DFT results

r2SCAN+SOC predicts that LaAgZnGa$_{2}$ (space group F222) has a volume of 20.3 Å³ per atom.